First-principles data

Crystal	System	Functional	Remark	Result
SiO2/4H-SiC(11-20)	Si vacancy (charge +1; spin moment 1 μB; 5.3 Å into the 4H-SiC from the interface; nearest its centre are C at 0.5 Å, C at 1.7 Å and C at 1.7 Å) in a stack	PBEsol on HSE06 geometries	atoms' shifts narrowly missed their lab check; one small model of the interface; atoms move off their sites	C 1s ΔBE due to the defect (initial state, single atom, r = 0.5 Å from the defect centre) 2.59 eV; mean initial-state C 1s core-electron binding energy shift (ΔCEBE) induced by the defect on 2 atoms lying 1.7 Å from its centre, the lower in value of 2 classes at that radius 1.07 eV; initial-state contribution to the defect-induced C 1s binding-energy shift ΔE_B of an individual atom 1.7 Å from the defect center (algebraically higher of 2 distinct shifts at that distance) 1.13 eV; initial-state Si 2p binding-energy shift caused by the defect, mean over 3 atoms 3.0 Å from the defect's centre, the 3rd highest in value of 3 sorts there 0.38 eV; defect-induced chemical shift of the silicon 2p binding energy (initial state, one atom, 2nd highest value among 3 environments at 3.0 Å from the defect centre) 0.45 eV; defect-induced initial-state Si 2p binding-energy shift for one atom 3.0 Å from the defect center (highest value among 3 site types at that distance) 0.60 eV
zinc monoxide	silver-vacancy pair (Ag_Zn–v_Zn), charge +1, spin 1, about C1 symmetry, nucleus: O with 3 Zn at 1.96 to 2.00 Å and 1 Ag at 2.25 Å, 6.22 Å from the atom with the most spin	hybrid DFT (HSE06)	the ground state is unsure	p-orbital spin population in the atom's PAW sphere 0.142 electrons
reaction H2* → 2 H* on Ru/Si-terminated CsCl-type RuSi(110) precovered with 14.4 Si per nm²	periodic surface cell of 0.97 square nanometres	r²SCAN+rVV10//rev-vdW-DF2	the same calculation in rev-vdW-DF2 missed its lab check on clean surfaces' barriers; the surface itself rearranges	E_a,rev (from separately adsorbed products) 1.23 eV
a-InGaO (In:Ga = 1:2)	In atom (bonded to 5 O; 3.91 Å from the defect) at an O vacancy holding one H (charge +1; as H on metal; the missing O was bonded to 1 In and 2 Ga; nearest metals Ga at 1.7 Å, In at 2.0 Å, Ga at 2.6 Å, Ga at 3.3 Å and In at 3.4 Å)	DFT (r2SCAN)	such values missed their lab check, which had only other elements; a learned potential made the glass	¹¹⁵In NMR quadrupolar coupling parameter C_Q -111 MHz; asymmetry parameter η of the electric field gradient tensor 0.81